Simulation summary

HSE06 gives an O dangling bond (backed by one Si) near the interface of SiO2 on the polar faces of 4H-SiC (3.3 Å from interface 1 on the amorphous SiO2 side, Si-face (0001) 4H-SiC/SiO2 interface) (remark: one site in one model; shallow levels aren't counted) a stable charge with the Fermi level at the VBM of 4H-SiC of 0.00 e and a stable charge with the Fermi level at the CBM of 4H-SiC of -1 e.